Task: estimate the WC result for HfTiSi4 (Amm2) (-3% biaxial strain in the (001) plane).
Answer: computed energy gap 0.00 eV